Computed values

Antisite Bi on the N sublattice (BiN) in antiperovskite BiMg<sub>3</sub>N was studied in hybrid DFT (HSE06), where its transition level ε(+/0) measured from the VBM equals 0.15 eV and its donor ionization energy (+/0) equals 1.11 eV.
Within DFT (r2SCAN), a N-for-O substitution paired with H in an interstitial position (N<sub>O</sub>–H<sub>i</sub>) in anatase titanium(IV) oxide (remark: N_O–H_i(+6) may not be converged) is found to have a transition level ε(6+/0) measured from the VBM of 1.19 eV.